Compound	Symmetry	Theory	Result
TaNiP	Pnma	DFT-r2SCAN	bare Drude plasma energy 2.41 eV; minimum unscreened plasma energy over polarizations 2.30 eV; ħω of the lowest plasmon 22.95 eV; solar energy absorption of an opaque layer 46 %; visible light transmittance of a 10 nm film 25 %; spectral extent of optical hyperbolicity 0.00 eV
Ta2MoIr	P4/mmm, no. 123	DFT-r2SCAN	bare Drude plasma energy 5.36 eV; minimum unscreened plasma energy over polarizations 4.97 eV; ħω of the lowest plasmon 16.40 eV; solar energy absorption of an opaque layer 39 %; visible light transmittance of a 10 nm film 11 %; spectral extent of optical hyperbolicity 0.00 eV
Y4AuTe2Se	P2/m, no. 10	r2SCAN+rVV10	bare Drude plasma energy 2.68 eV; minimum unscreened plasma energy over polarizations 2.23 eV; ħω of the lowest plasmon 14.90 eV; solar energy absorption of an opaque layer 58 %; visible light transmittance of a 10 nm film 51 %; spectral extent of optical hyperbolicity 0.00 eV
La2CoAu	R-3m, no. 166	DFT-r2SCAN	bare Drude plasma energy 3.33 eV; minimum unscreened plasma energy over polarizations 3.17 eV; ħω of the lowest plasmon 11.42 eV; −ε1/ε2 at 633 nm 0.29; solar energy absorption of an opaque layer 38 %; visible light transmittance of a 10 nm film 20 %
Yb(NH2)2	I4_1/amd, no. 141	DFT-r2SCAN	bare Drude plasma energy 1.40 eV; minimum unscreened plasma energy over polarizations 1.29 eV; ħω of the lowest plasmon 0.92 eV; spectral width of the transmission window above the plasmon 0.19 eV; solar energy absorption of an opaque layer 85 %; visible light transmittance of a 10 nm film 80 %
Sc3Ni2Al7	R-3m, no. 166	DFT-r2SCAN	bare Drude plasma energy 4.11 eV; minimum unscreened plasma energy over polarizations 2.96 eV; ħω of the lowest plasmon 15.66 eV; solar energy absorption of an opaque layer 43 %; visible light transmittance of a 10 nm film 21 %; spectral extent of optical hyperbolicity 0.00 eV
NiCu3Au4	Pmmm, no. 47	DFT-r2SCAN	bare Drude plasma energy 6.80 eV; minimum unscreened plasma energy over polarizations 6.68 eV; −ε1/ε2 at 633 nm 0.99; solar energy absorption of an opaque layer 27 %; visible light transmittance of a 10 nm film 32 %; spectral extent of optical hyperbolicity 0.00 eV
DyCuPb	P6_3/mmc, no. 194	DFT-r2SCAN	bare Drude plasma energy 3.16 eV; minimum unscreened plasma energy over polarizations 2.24 eV; ħω of the lowest plasmon 13.27 eV; −ε1/ε2 at 633 nm 0.25; solar energy absorption of an opaque layer 46 %; visible light transmittance of a 10 nm film 33 %
Mg2In2Sn3	Cmmm, no. 65	DFT-r2SCAN	bare Drude plasma energy 7.66 eV; minimum unscreened plasma energy over polarizations 6.49 eV; ħω of the lowest plasmon 12.31 eV; −ε1/ε2 at 633 nm 1.5; solar energy absorption of an opaque layer 14 %; visible light transmittance of a 10 nm film 13 %
SmRu4B4	I4_1/acd, no. 142	DFT-r2SCAN	bare Drude plasma energy 2.29 eV; minimum unscreened plasma energy over polarizations 1.72 eV; ħω of the lowest plasmon 20.96 eV; solar energy absorption of an opaque layer 44 %; visible light transmittance of a 10 nm film 17 %; spectral extent of optical hyperbolicity 0.00 eV
Ca2Zn2Al	C2/m, no. 12	DFT-r2SCAN	bare Drude plasma energy 3.87 eV; minimum unscreened plasma energy over polarizations 2.83 eV; ħω of the lowest plasmon 11.35 eV; −ε1/ε2 at 633 nm 0.73; solar energy absorption of an opaque layer 33 %; visible light transmittance of a 10 nm film 32 %
RhAuAl2	Amm2, no. 38	DFT-r2SCAN	bare Drude plasma energy 5.52 eV; minimum unscreened plasma energy over polarizations 5.28 eV; ħω of the lowest plasmon 18.33 eV; −ε1/ε2 at 633 nm 0.48; solar energy absorption of an opaque layer 35 %; visible light transmittance of a 10 nm film 31 %
Sc4PtZnGa2	R-3m	DFT-r2SCAN	bare Drude plasma energy 3.61 eV; ħω of the lowest plasmon 13.68 eV; solar energy absorption of an opaque layer 47 %; visible light transmittance of a 10 nm film 28 %; spectral extent of optical hyperbolicity 0.00 eV; mean imaginary part of the interband dielectric function from 800 to 2500 nm 26
SrNiRhAl5	Imm2, no. 44	DFT-r2SCAN	bare Drude plasma energy 4.67 eV; minimum unscreened plasma energy over polarizations 3.79 eV; ħω of the lowest plasmon 14.67 eV; −ε1/ε2 at 633 nm 0.41; solar energy absorption of an opaque layer 38 %; visible light transmittance of a 10 nm film 33 %
SrMg3Ga	P2_1/m, no. 11	DFT-r2SCAN	bare Drude plasma energy 3.49 eV; minimum unscreened plasma energy over polarizations 2.92 eV; ħω of the lowest plasmon 10.98 eV; −ε1/ε2 at 633 nm 0.19; solar energy absorption of an opaque layer 35 %; visible light transmittance of a 10 nm film 18 %
Y4AgZnAl2	R-3m	DFT-r2SCAN	bare Drude plasma energy 3.05 eV; ħω of the lowest plasmon 12.40 eV; solar energy absorption of an opaque layer 47 %; visible light transmittance of a 10 nm film 25 %; spectral extent of optical hyperbolicity 0.00 eV; mean imaginary part of the interband dielectric function from 800 to 2500 nm 24